Simulation summary

Q: What does r2SCAN+rVV10 give for orthorhombic ordered ZrSe₀.₅S₁.₅ [Pmn2₁] (for T = 300 K)?
A: The frequency below which heat is carried in 100 nm grains (50%) is 63 cm-1 and the frequency below which heat is carried in 100 nm grains (90%) is 134 cm-1.

Task: estimate the r2SCAN+U result for rhombohedral BiCo₃MgO₈ [R3̄m] (for T = 300 K).
Answer: frequency below which heat is carried in 100 nm grains (50%) 132 cm-1 and frequency below which heat is carried in 100 nm grains (90%) 287 cm-1

Q: What does r2SCAN+U give for monoclinic BaF₇GaMn [C2/c] (for T = 300 K)?
A: The frequency below which heat is carried in 100 nm grains (50%) is 43 cm-1 and the frequency below which heat is carried in 100 nm grains (90%) is 304 cm-1.

Q: What does r2SCAN+U give for monoclinic O₇Si₂TiY [C2] (for T = 600 K)?
A: The frequency below which heat is carried in 100 nm grains (50%) is 91 cm-1 and the frequency below which heat is carried in 100 nm grains (90%) is 378 cm-1.

Q: What does r2SCAN+rVV10 give for rhombohedral As₃LaMg₃ [R3̄] (for T = 300 K)?
A: The frequency below which heat is carried in 100 nm grains (50%) is 57 cm-1 and the frequency below which heat is carried in 100 nm grains (90%) is 125 cm-1.

Q: What does r2SCAN+rVV10 give for rhombohedral Ba₃GdInS₆ [R3̄c] (for T = 300 K)?
A: The frequency below which heat is carried in 100 nm grains (50%) is 46 cm-1 and the frequency below which heat is carried in 100 nm grains (90%) is 149 cm-1.

Task: estimate the r2SCAN result for trigonal As₂Mg₂Zn [P3m1] (for T = 300 K).
Answer: frequency below which heat is carried in 100 nm grains (50%) 65 cm-1 and frequency below which heat is carried in 100 nm grains (90%) 137 cm-1

Task: estimate the r2SCAN result for orthorhombic F₄InLi [Pbcn] (for T = 300 K).
Answer: frequency below which heat is carried in 100 nm grains (50%) 70 cm-1 and frequency below which heat is carried in 100 nm grains (90%) 201 cm-1

Q: What does r2SCAN+rVV10 give for monoclinic PdS₃Si [C2/m] (for T = 300 K)?
A: The frequency below which heat is carried in 100 nm grains (50%) is 93 cm-1 and the frequency below which heat is carried in 100 nm grains (90%) is 196 cm-1.

Q: What does r2SCAN give for tetragonal Bi₂BrO₄Sm [P4/mmm] (for T = 300 K)?
A: The frequency below which heat is carried in 100 nm grains (50%) is 68 cm-1 and the frequency below which heat is carried in 100 nm grains (90%) is 313 cm-1.

Task: estimate the r2SCAN result for rhombohedral NbNi₂ScSn₂ [R3m] (for T = 300 K).
Answer: frequency below which heat is carried in 100 nm grains (50%) 87 cm-1 and frequency below which heat is carried in 100 nm grains (90%) 165 cm-1

Q: What does r2SCAN give for rhombohedral gold oxychloride [R3̄] (for T = 300 K)?
A: The frequency below which heat is carried in 100 nm grains (50%) is 34 cm-1 and the frequency below which heat is carried in 100 nm grains (90%) is 102 cm-1.

Task: estimate the r2SCAN result for orthorhombic GeN₄SnZn₂ [Pmn2₁] (for T = 300 K).
Answer: frequency below which heat is carried in 100 nm grains (50%) 98 cm-1 and frequency below which heat is carried in 100 nm grains (90%) 204 cm-1

Task: estimate the r2SCAN+rVV10 result for monoclinic BiCuO₂ [P2₁/m] (for T = 300 K).
Answer: frequency below which heat is carried in 100 nm grains (50%) 49 cm-1 and frequency below which heat is carried in 100 nm grains (90%) 206 cm-1

Q: What does r2SCAN give for monoclinic AlCuSeTe [Cc] (for T = 300 K)?
A: The frequency below which heat is carried in 100 nm grains (50%) is 46 cm-1 and the frequency below which heat is carried in 100 nm grains (90%) is 113 cm-1.

Task: estimate the r2SCAN+U result for orthorhombic F₂Mn₃O₄Si [Pnma] (for T = 600 K).
Answer: frequency below which heat is carried in 100 nm grains (50%) 66 cm-1 and frequency below which heat is carried in 100 nm grains (90%) 240 cm-1

Task: estimate the r2SCAN+rVV10 result for trigonal GeInSe₃ [P3̄1m] (for T = 600 K).
Answer: frequency below which heat is carried in 100 nm grains (50%) 41 cm-1 and frequency below which heat is carried in 100 nm grains (90%) 82 cm-1

Task: estimate the r2SCAN result for orthorhombic europium(II) hydride [Pnma] (for T = 300 K).
Answer: frequency below which heat is carried in 100 nm grains (50%) 74 cm-1 and frequency below which heat is carried in 100 nm grains (90%) 104 cm-1

Q: What does r2SCAN give for BaGeV2O8 [P-3] (at 600 K)?
A: The frequency below which heat is carried in 100 nm grains (50%) is 106 cm-1 and the frequency below which heat is carried in 100 nm grains (90%) is 412 cm-1.

Task: estimate the r2SCAN+rVV10 result for Mn3PtS8 [R-3m] (at 300 K).
Answer: frequency below which heat is carried in 100 nm grains (50%) 77 cm-1 and frequency below which heat is carried in 100 nm grains (90%) 164 cm-1

Q: What does r2SCAN give for monoclinic B₂MgO₅Sr [P2₁/c] (for T = 300 K)?
A: The frequency below which heat is carried in 100 nm grains (50%) is 66 cm-1 and the frequency below which heat is carried in 100 nm grains (90%) is 245 cm-1.

Task: estimate the r2SCAN result for CuMg2V2O8 [P21/c] (at 600 K).
Answer: frequency below which heat is carried in 100 nm grains (50%) 83 cm-1 and frequency below which heat is carried in 100 nm grains (90%) 287 cm-1

Q: What does r2SCAN+rVV10 give for monoclinic AlCdCuTe₃ [Cm] (for T = 300 K)?
A: The frequency below which heat is carried in 100 nm grains (50%) is 41 cm-1 and the frequency below which heat is carried in 100 nm grains (90%) is 106 cm-1.

Task: estimate the r2SCAN result for cubic As₄Hf₃Ni₃ [I4̄3d] (for T = 600 K).
Answer: frequency below which heat is carried in 100 nm grains (50%) 47 cm-1 and frequency below which heat is carried in 100 nm grains (90%) 158 cm-1

Task: estimate the r2SCAN+U+rVV10 result for hexagonal cesium manganese bromide [P6₃/mmc] (for T = 300 K).
Answer: frequency below which heat is carried in 100 nm grains (50%) 51 cm-1 and frequency below which heat is carried in 100 nm grains (90%) 151 cm-1

Q: What does r2SCAN give for MgZn2WO6 [R3] (at 300 K)?
A: The frequency below which heat is carried in 100 nm grains (50%) is 75 cm-1 and the frequency below which heat is carried in 100 nm grains (90%) is 293 cm-1.

Task: estimate the r2SCAN+rVV10 result for rhombohedral Ba₃S₆ScY [R3̄c] (for T = 600 K).
Answer: frequency below which heat is carried in 100 nm grains (50%) 50 cm-1 and frequency below which heat is carried in 100 nm grains (90%) 199 cm-1

Q: What does r2SCAN give for CaAl2Se2S2 [Cccm] (at 600 K)?
A: The frequency below which heat is carried in 100 nm grains (50%) is 67 cm-1 and the frequency below which heat is carried in 100 nm grains (90%) is 400 cm-1.

Q: What does r2SCAN+rVV10 give for cubic Cs₄Pa₃S₁₂U [Im3̄m] (for T = 300 K)?
A: The frequency below which heat is carried in 100 nm grains (50%) is 79 cm-1 and the frequency below which heat is carried in 100 nm grains (90%) is 129 cm-1.

Q: What does r2SCAN give for tetragonal Ag₂CaO₁₂V₄ [P4/nbm] (for T = 600 K)?
A: The frequency below which heat is carried in 100 nm grains (50%) is 57 cm-1 and the frequency below which heat is carried in 100 nm grains (90%) is 779 cm-1.

Q: What does r2SCAN+rVV10 give for orthorhombic AuBiO₃ [Pnma] (for T = 600 K)?
A: The frequency below which heat is carried in 100 nm grains (50%) is 50 cm-1 and the frequency below which heat is carried in 100 nm grains (90%) is 178 cm-1.

Q: What does r2SCAN+U give for tetragonal chromium tantalate [I4₁md] (for T = 600 K)?
A: The frequency below which heat is carried in 100 nm grains (50%) is 90 cm-1 and the frequency below which heat is carried in 100 nm grains (90%) is 302 cm-1.